Computed values

PBEsol predicts that ScGaN2 (10-10) (space group No. 166) (3.6 Å thick film) has a calculated min. direct gap of 1.337 eV. r2SCAN+rVV10 predicts that a Sn-on-Ga substitution (Sn(Ga)) in In3GaSe4 (space group No. 156) (1/4 substitution) (remark: doubtful: the moment doesn't fit the electron count, so bands are partly filled on this k-mesh) has a net μ_spin per cell of 0.556 μ_B and a largest single-site spin moment (m_max) of 0.086 μ_B. PBEsol gives a neutral vacancy on the Li sublattice (V(Li)) (next to 8 Li) in cubic Li3Sb (64-atom host supercell, Li-rich regime) (remark: doubtful) an energy of formation of 0.8 eV. LDA gives the (110) surface of MnNiAl2 (space group P4/mmm) (7.8 Å film) a surface energy γ of 2.1 J/m2. PBE+D3(BJ) gives Bi2Sb2Se3S3 (space group No. 6) a mass density of 6.387 g/cc, a mean nearest-neighbour (NN) spacing of 2.779 Å, a lattice parameter a of 6.962 Å, a cell parameter along the b axis of 4.013 Å, a unit-cell edge length c of 9.546 Å and a conventional-cell β of 104.2 deg. WC gives AgAl (001) (space group No. 141) (8.4 Å thick film) (remark: doubtful: it includes the strain energy of another functional's geometry) a surface energy γ of 1.2 J/m2. PBE+D3(BJ) gives a free-standing 2D crystal of SnPtS4 (space group No. 12) (2-layer) an energy of cleavage of 0.4 J/m2. PBE predicts that a neutral vacancy on the Sc sublattice (V(Sc)) in Sc2MnSe4 (space group No. 227) (28-atom supercell, referenced to the pure elements) has an energy of formation of 6.0 eV. PET-OMAD-S (machine-learned potential) gives Zr4AuP (space group No. 124) a bulk modulus of 117 GPa. r²SCAN predicts that GeSi2 (space group No. 156) (remark: doubtful: it includes the strain energy of another functional's geometry) has a formation energy from the elements of 0.0 eV per atom. PBEsol gives the (100) surface of LaCuOTe (space group P4/nmm) (8.3 Å film) an E_vac − E_CBM of 2.0 eV. optB88-vdW predicts that As substituting for Te in WSTe (space group P-3m1) (under -2.25% of biaxial strain in the (0001) plane (on the ordered crystal's own axes), 1 in 8) has a calculated maximum gap around the Fermi energy of 0.265 eV and a calculated energy separation between the highest filled and lowest empty states of 0.000 eV. PBEsol+D3 gives a Cl-on-S substitution (Cl(S)) in SbSI (space group No. 62) (1/8 substitution) (remark: doubtful: the moment doesn't fit the electron count, so bands are partly filled on this k-mesh) a net μ_spin per cell of 0.629 μ_B and a largest single-site spin moment (m_max) of 0.145 μ_B. WC predicts that Sc4AlGaN6 (space group No. 12) (remark: doubtful: it includes the strain energy of another functional's geometry) has an energy relative to the composition-weighted average of Sc2AlN3 and Sc2GaN3 in their Immm forms of -0.454 meV atom⁻¹. RPBE+D3 gives a free-standing 2D crystal of monoclinic As2Se3 (space group No. 14) (3-layer) an E_vac − E_CBM of 3.7 eV. PBE gives Cu2InGaO4 (space group No. 187) a lattice parameter a of 3.187 Å and a unit-cell edge length c of 23.29 Å. PBE predicts that NbMo (space group Cmmm) has a mean atomic volume of 17 Å³ per atom. LDA gives K2PdO2 (010) (space group No. 71) (5.3 Å thick film) (remark: doubtful: it includes the strain energy of another functional's geometry) a surface energy γ of 0.6 J/m2. MACE-MPA-0 (machine-learned potential) gives Hf2ZnHgO6 (space group No. 146) (remark: doubtful: the cell and its end members may not have kept one structure) an energy relative to the composition-weighted average of HfZnO3 and HfHgO3 in their R32 forms of 6.633 meV atom⁻¹. PBE+D3(BJ) predicts that a free-standing 2D crystal of Hf2SnS6 (space group No. 12) (1 ML) has a valence band maximum below the vacuum level of 6.5 eV. rev-vdW-DF2 predicts that a free-standing 2D crystal of Sn2SSe2Te (space group No. 6) (2-layer) (remark: doubtful) has a work function φ of 5.6 eV. r2SCAN+D3(BJ)-ATM predicts that a Te-on-Sb substitution (Te(Sb)) (site 1 of 3) in In2AsSb (space group No. 156) (1/9 substitution) (remark: doubtful: it includes the strain energy of another functional's geometry) has a ΔE_sub of -0.2 eV. SevenNet-0 (machine-learned potential) gives the (0001) surface of hexagonal WSi2 (space group P6422) (8.9 Å film) a surface energy γ of 1.1 J/m2. PBE+D3(BJ) predicts that a free-standing 2D crystal of Ga2SeS (space group No. 160) (3-layer) (remark: doubtful) has an E_vac − E_CBM of 3.7 eV. PBEsol+D3(BJ) gives a sheet of SnSSe (space group C2/m) (1 layer) a valence band maximum below the vacuum level of 6.2 eV. RPBE predicts that LaYSc2O6 (space group R3) (remark: doubtful: it includes the strain energy of another functional's geometry) has a formation energy from the elements of -3.2 eV per atom. PBEsol gives the (11-20) surface of wurtzite AlP (space group P63mc) (9.7 Å film) a calculated bandgap of 1.8 eV. In the lab, bulk AlP (zinc blende, F-43m) shows a band gap of 2.43 eV (298 K). PBEsol gives InAl2PAs2 (100) (space group No. 119) (10.1 Å thick film) a mean nearest-neighbour (NN) spacing of 2.435 Å, a film thickness t from the outermost nuclear positions of 8.821 Å and a shortest interatomic distance of 2.347 Å. PET-OMat-S (machine-learned potential) predicts that TiVMnFe (space group No. 99) has a bulk modulus of 199 GPa. r²SCAN predicts that delafossite CuRhO2 (11-20) (4.6 Å thick film) has a work function φ of 4.7 eV. SevenNet-0+D3(BJ) (machine-learned potential) predicts that a free-standing 2D crystal of BiSbTe3 (space group No. 166) (1 ML) has a formation energy from the elements of -0.1 eV per atom. PBE gives TaNbRu2 (space group P4/mmm) a min. optical phonon freq. at Γ (imag. as negative) of 105.3 cm⁻¹.